Simulation summary

A (100) slab of monoclinic scandia (Sc2O3) in #12 (22.5 Å slab) was studied in MACE-MPA-0 (machine-learned potential), where its surface energy equals 1.0 J/m2. the B2 potassium iodide (110) surface (9.2 Å slab) was studied in DFT (PBE), where its surface energy equals 0.1 J/m2. In experiments on KI (Fm-3m), the surface energy is 0.139 J/m² ((001) face, extrapolated to 0 K, cleavage or contact angle). Within DFT (PBEsol), the chalcopyrite copper indium diselenide (110) surface in #122 (8.1 Å slab) is found to have a surface energy of 0.4 J/m2. Within DFT (PBE), the baddeleyite titania (001) surface (4.9 Å slab) (remark: doubtful: it includes the strain energy of another functional's geometry) is found to have a surface energy of 0.5 J/m2. Measurements on TiO2 (rutile, P42/mnm) find a mean surface energy of 2.2 J/m² (anhydrous surface). the monoclinic Mg2ZnSi2 (001) surface in #13 (10.0 Å slab) was studied in PET-OMAD-S (machine-learned potential), where its surface energy equals 0.8 J/m2. the zinc-blende boron phosphide (110) surface in #216 (14.4 Å slab) was studied in r2SCAN meta-GGA (remark: doubtful: it includes the strain energy of another functional's geometry), where its surface energy equals 2.1 J/m2. the tetragonal PtCuAl4 (100) surface in #97 (6.1 Å slab) was studied in SevenNet-0 (machine-learned potential), where its surface energy equals 1.1 J/m2. the orthorhombic zinc silicon nitride (010) surface in #33 (15.8 Å slab) was studied in PET-MAD-S 1.6 (machine-learned potential), where its surface energy equals 2.1 J/m2. Within MACE-MPA-0+D3(BJ) (machine-learned potential), the (100) surface of orthorhombic ZnGeN2 in Pna21 (13.6 Å film) is found to have a surface energy of 1.9 J/m2. the orthorhombic Ga3PSb2 (100) surface in #44 (8.3 Å slab) was studied in DFT (PBEsol), where its surface energy equals 0.6 J/m2. the tetragonal AlCu (110) surface in #123 (7.9 Å slab) was studied in EAM (force field), where its surface energy equals 1.4 J/m2. Within r2SCAN meta-GGA, a (001) slab of cubic palladium (Pd) in #227 (6.6 Å slab) is found to have a surface energy of 1.6 J/m2. When Pd (fcc, Fm-3m) is measured, the mean surface energy is 2.1 J/m².